{"compound": "polar o-ZrO2 with 12.5% of the cations replaced by Ce", "system": "-2% biaxial strain relative to the polar phase's (001) plane, lowest-energy orientation for this phase, one Zr28Ce4O64 SQS cell", "method": "DFT-r2SCAN", "remark": "not checked against measurements", "shortest edge of the pseudocubic cell [Å]": 5.021, "middle edge of the pseudocubic cell [Å]": 5.217, "longest edge of the pseudocubic cell [Å]": 5.348}
{"compound": "aluminum-doped HfO2 in the polar Pca2_1 phase, Al on 12.5% of cation sites with compensating V_O on 3.12% of O sites", "system": "0% biaxial strain relative to the polar phase's (001) plane, lowest-energy orientation for this phase, one Hf28Al4O62 SQS cell", "method": "DFT-PBEsol", "remark": "not checked against measurements", "shortest edge of the pseudocubic cell [Å]": 4.976, "middle edge of the pseudocubic cell [Å]": 5.025, "longest edge of the pseudocubic cell [Å]": 5.243}
{"compound": "vacancy-compensated antipolar Pbca-ZrO2 (6.25 cation% La, 6.25 cation% Sc, 3.12% of O sites vacant)", "system": "zero pressure, one Zr28La2Sc2O62 SQS", "method": "r²SCAN+rVV10", "remark": "not checked against measurements", "shortest edge of the pseudocubic cell [Å]": 5.049, "middle edge of the pseudocubic cell [Å]": 5.133, "longest edge of the pseudocubic cell [Å]": 5.277}
{"compound": "antipolar orthorhombic (Pbca) ZrO2 with Y on 12.5% of the cation sites, Ge on 6.25% of the cation sites and compensating vacancies on 3.12% of the O sites", "system": "stress-free, one quasi-random Zr26Y4Ge2O62 cell", "method": "DFT-PBEsol", "remark": "not checked against measurements", "shortest edge of the pseudocubic cell [Å]": 5.077, "middle edge of the pseudocubic cell [Å]": 5.104, "longest edge of the pseudocubic cell [Å]": 5.238}
{"compound": "antipolar orthorhombic (Pbca) Hf0.5Zr0.5O2 with Ca on 6.25% of the cation sites and compensating vacancies on 3.12% of the O sites", "system": "clamped to the polar phase's (111) plane at -2% biaxial strain, in its own lowest orientation, one quasi-random Hf15Zr15Ca2O62 cell", "method": "DFT-PBEsol", "remark": "not checked against measurements", "shortest edge of the pseudocubic cell [Å]": 4.992, "middle edge of the pseudocubic cell [Å]": 5.077, "longest edge of the pseudocubic cell [Å]": 5.215}
{"compound": "P42/nmc-phase HfO2 whose cation sites are 12.5% Gd and whose anion sites are 6.25% F", "system": "zero pressure, one Hf28Gd4O60F4 SQS", "method": "r²SCAN+rVV10", "remark": "not checked against measurements; the tetragonal cell is distorted, and is tetragonal only on average", "shortest edge of the pseudocubic cell [Å]": 5.111, "middle edge of the pseudocubic cell [Å]": 5.128, "longest edge of the pseudocubic cell [Å]": 5.205}
{"compound": "monoclinic P21/c HfO2 with 6.25% cation-site Tm doping and 1.56% of O sites vacant for charge compensation", "system": "zero pressure, one Hf30Tm2O63 SQS", "method": "DFT (LDA)", "remark": "not checked against measurements", "shortest edge of the pseudocubic cell [Å]": 5.067, "middle edge of the pseudocubic cell [Å]": 5.153, "longest edge of the pseudocubic cell [Å]": 5.228}
{"compound": "Mg:ZrO2 in the antipolar Pbca phase, 6.25 cation% Mg, with compensating V_O on 3.12% of O sites", "system": "+2% biaxial strain relative to the polar phase's (111) plane, lowest-energy orientation for this phase, one Zr30Mg2O62 SQS cell", "method": "DFT-PBEsol", "remark": "not checked against measurements", "shortest edge of the pseudocubic cell [Å]": 5.079, "middle edge of the pseudocubic cell [Å]": 5.158, "longest edge of the pseudocubic cell [Å]": 5.248}
{"compound": "(Al, H)-codoped Pbcn HfO2 with 3.12% of the cations replaced by Al and 1.56% of the anions by H", "system": "zero pressure, one Hf31AlO63H SQS", "method": "DFT-r2SCAN", "remark": "not checked against measurements", "shortest edge of the pseudocubic cell [Å]": 4.899, "middle edge of the pseudocubic cell [Å]": 5.205, "longest edge of the pseudocubic cell [Å]": 5.725}
{"compound": "Sr:HfO2 in the antipolar Pbca phase, 6.25 cation% Sr, with compensating V_O on 3.12% of O sites", "system": "+2% biaxial strain relative to the polar phase's (001) plane, lowest-energy orientation for this phase, one Hf30Sr2O62 SQS cell", "method": "DFT (LDA)", "remark": "not checked against measurements", "shortest edge of the pseudocubic cell [Å]": 4.918, "middle edge of the pseudocubic cell [Å]": 5.081, "longest edge of the pseudocubic cell [Å]": 5.311}
{"compound": "Li-doped tetragonal (P42/nmc) HfO2 with Li on 6.25% of cation sites and compensating vacancies on 4.69% of O sites", "system": "zero pressure, one Hf30Li2O61 SQS", "method": "DFT-PBEsol", "remark": "not checked against measurements; the tetragonal cell is distorted, and is tetragonal only on average", "shortest edge of the pseudocubic cell [Å]": 5.074, "middle edge of the pseudocubic cell [Å]": 5.085, "longest edge of the pseudocubic cell [Å]": 5.095}
{"compound": "tetragonal (P42/nmc) ZrO2 with N on 1.56% of the anion sites and H on 1.56% of the anion sites", "system": "stress-free, Zr32O62NH cell", "method": "DFT-r2SCAN", "remark": "not checked against measurements", "shortest edge of the pseudocubic cell [Å]": 5.092, "middle edge of the pseudocubic cell [Å]": 5.094, "longest edge of the pseudocubic cell [Å]": 5.223}
{"compound": "tetragonal phase of ZrO2 (space group P42/nmc) with N and Cl substituted on 3.12% and 3.12% of the anion sites, respectively", "system": "fully relaxed Zr32O60N2Cl2 supercell", "method": "DFT-r2SCAN", "remark": "not checked against measurements; the tetragonal cell is distorted, and is tetragonal only on average", "shortest edge of the pseudocubic cell [Å]": 5.142, "middle edge of the pseudocubic cell [Å]": 5.151, "longest edge of the pseudocubic cell [Å]": 5.306}
{"compound": "monoclinic (P21/c) ZrO2 with Sc on 6.25% of the cation sites and Cl on 3.12% of the anion sites", "system": "stress-free, one quasi-random Zr30Sc2O62Cl2 cell", "method": "DFT-r2SCAN", "remark": "not checked against measurements", "shortest edge of the pseudocubic cell [Å]": 5.163, "middle edge of the pseudocubic cell [Å]": 5.275, "longest edge of the pseudocubic cell [Å]": 5.291}
{"compound": "non-polar orthorhombic (Pbcn) HfO2 with C on 3.12% of the anion sites and compensating vacancies on 3.12% of the O sites", "system": "fully relaxed Hf32C2O60 supercell", "method": "DFT-PBEsol", "remark": "not checked against measurements", "shortest edge of the pseudocubic cell [Å]": 4.965, "middle edge of the pseudocubic cell [Å]": 5.211, "longest edge of the pseudocubic cell [Å]": 5.673}
{"compound": "zinc-doped ZrO2 in the polar Pca2_1 phase, Zn on 3.12% of cation sites with compensating V_O on 1.56% of O sites", "system": "0% biaxial strain relative to the polar phase's (001) plane, lowest-energy orientation for this phase, one Zr31ZnO63 SQS cell", "method": "DFT (LDA)", "remark": "not checked against measurements", "shortest edge of the pseudocubic cell [Å]": 5.014, "middle edge of the pseudocubic cell [Å]": 5.043, "longest edge of the pseudocubic cell [Å]": 5.206}
{"compound": "La,V co-doped antipolar orthorhombic Pbca HfO2 with 3.12% La and 3.12% V on the cation sites", "system": "zero pressure, one Hf30LaVO64 SQS", "method": "DFT (LDA)", "remark": "not checked against measurements", "shortest edge of the pseudocubic cell [Å]": 4.959, "middle edge of the pseudocubic cell [Å]": 5.011, "longest edge of the pseudocubic cell [Å]": 5.180}
{"compound": "Sr:Hf0.5Zr0.5O2 in the antipolar Pbca phase, 3.12 cation% Sr, with compensating V_O on 1.56% of O sites", "system": "-2% biaxial strain relative to the polar phase's (111) plane, lowest-energy orientation for this phase, one Zr16Hf15SrO63 SQS cell", "method": "DFT-r2SCAN", "remark": "not checked against measurements", "shortest edge of the pseudocubic cell [Å]": 5.005, "middle edge of the pseudocubic cell [Å]": 5.076, "longest edge of the pseudocubic cell [Å]": 5.227}
{"compound": "Be:ZrO2 in the antipolar Pbca phase, 3.12 cation% Be, with compensating V_O on 1.56% of O sites", "system": "-2% biaxial strain relative to the polar phase's (001) plane, lowest-energy orientation for this phase, one Zr31BeO63 SQS cell", "method": "DFT-PBEsol", "remark": "not checked against measurements", "shortest edge of the pseudocubic cell [Å]": 4.967, "middle edge of the pseudocubic cell [Å]": 5.148, "longest edge of the pseudocubic cell [Å]": 5.252}
{"compound": "tetragonal P42/nmc phase of ZrO2 with 6.25% of its cations replaced by Al, one adjacent cation plane after another along the c axis of the polar phase, and 1.56% of its O atoms removed for charge neutrality", "system": "fully relaxed Zr30Al2O63 supercell", "method": "DFT (LDA)", "remark": "not checked against measurements", "shortest edge of the pseudocubic cell [Å]": 5.013, "middle edge of the pseudocubic cell [Å]": 5.023, "longest edge of the pseudocubic cell [Å]": 5.095}
{"compound": "barium-doped HfO2 in the polar Pca2_1 phase, Ba on 6.25% of cation sites with compensating V_O on 3.12% of O sites", "system": "0% biaxial strain relative to the polar phase's (111) plane, lowest-energy orientation for this phase, one Hf30Ba2O62 SQS cell", "method": "DFT (LDA)", "remark": "not checked against measurements", "shortest edge of the pseudocubic cell [Å]": 4.970, "middle edge of the pseudocubic cell [Å]": 5.051, "longest edge of the pseudocubic cell [Å]": 5.227}
{"compound": "Sr,W co-doped antipolar orthorhombic Pbca HfO2 with 3.12% Sr and 3.12% W on the cation sites", "system": "zero pressure, one Hf30SrWO64 SQS", "method": "DFT-PBEsol", "remark": "not checked against measurements", "shortest edge of the pseudocubic cell [Å]": 5.004, "middle edge of the pseudocubic cell [Å]": 5.061, "longest edge of the pseudocubic cell [Å]": 5.225}
{"compound": "tetragonal (P42/nmc) HfO2 with Mg on 6.25% of the cation sites and Mo on 6.25% of the cation sites", "system": "stress-free, one quasi-random Hf28Mg2Mo2O64 cell", "method": "DFT-PBEsol", "remark": "not checked against measurements; the tetragonal cell is distorted, and is tetragonal only on average", "shortest edge of the pseudocubic cell [Å]": 5.057, "middle edge of the pseudocubic cell [Å]": 5.061, "longest edge of the pseudocubic cell [Å]": 5.153}
{"compound": "(La, P) co-doped monoclinic Hf0.5Zr0.5O2 (P21/c) with 3.12% La and 3.12% P on the cation sites", "system": "zero pressure, one Hf15Zr15LaPO64 SQS", "method": "DFT-HSE06", "remark": "not checked against measurements", "shortest edge of the pseudocubic cell [Å]": 5.173, "middle edge of the pseudocubic cell [Å]": 5.176, "longest edge of the pseudocubic cell [Å]": 5.349}